First-principles data

formula  symmetry  functional  remark  formation enthalpy [eV/atom]
InPd5Ge  P4/mmm  vdW-DF3-opt2  doubtful: it includes the strain energy of another functional's geometry  -0.48
Zn4RbP2As  P4/mmm  r²SCAN+rVV10  doubtful: it includes the strain energy of another functional's geometry  -0.37
CsClF  I4/mmm  TPSS  -  -1.83
AlInSe2  R3m  GGA-PBEsol  -  -0.61
B3N2P  I-4m2  r²SCAN  -  -0.59
Al2Mo2Ti  P4/mbm  r²SCAN  -  -0.28
MoRh2Zn  P4/mmm  vdW-DF-cx  -  -0.37
Ag2HgSnS2Te2  C2  r²SCAN+D3(BJ)  -  -0.24